Calculated properties

According to r2SCAN, ordered AlAs$_{0.5}$Sb$_{0.5}$ in P$\bar{4}$m2 has a bulk modulus of 64 GPa.

At the PET-OMat-S (machine-learned potential) level, SmScIr4 in F-43m shows a bulk modulus of 198 GPa.